First-principles data

formula & space group & theory & formation energy [eV per atom] \\
\hline
SrRhGe2 & Cmcm & r2SCAN & -0.70 \\
La$_{8}$As$_{3}$TeSe$_{4}$ & #166 & r2SCAN+rVV10 & -2.09 \\
Rb$_{3}$HoEr$_{2}$O$_{6}$ & #12 & r2SCAN & -3.01 \\
CaY2Al2 & P4/mbm & r2SCAN & -0.33 \\
Nb$_{2}$NiSe$_{4}$S$_{2}$ & #12 & r2SCAN+rVV10 & -0.84 \\
Ag$_{3}$Ti$_{3}$S$_{8}$ & #166 & r2SCAN & -0.97 \\
Sc$_{5}$Co$_{6}$Al & #65 & r2SCAN & -0.31 \\
C$_{17}$H$_{14}$FNO$_{3}$ & #4 & r2SCAN+rVV10 & -0.23 \\